the reaction Ru(cyclo[C(CH2CH2)CHCHCHCH])* → Ru* + cyclo[C(CH2CH2)CHCHCHCH]* on Ru(10-11) by rev-vdW-DF2 (remark: DFT didn't follow the whole path) -> Ru-C separation at the saddle point for the dissociating bond 3.04 angstrom, TS imaginary mode frequency with a frozen slab (absolute value) 90 cm^-1, net adsorbate charge at the transition state from Bader analysis -0.79 e, ZPVE correction to the forward barrier height -0.11 eV